DFT results

Formula	Space group	Case	Theory	Remark	Weak-field ordinary Hall coefficient at 295 K with the magnetic field along the a axis [×10⁻¹⁰ m³/C]	Ordinary Hall resistivity per unit field ρH/B at 295 K for weak B along c (negative for electron-like conduction) [×10⁻¹⁰ m³/C]	Orientationally averaged weak-field ordinary Hall coefficient at 295 K [×10⁻¹⁰ m³/C]
BaCu2Ga	#166	geometry optimized at the r²SCAN level	r2SCAN + SOC + Boltzmann transport with a constant relaxation time	the same calculation in r2SCAN missed its lab check on Hall coefficients for a constant mean free path; so anisotropic that a polycrystal's value can lie far from the mean	0.353	2.33	1.01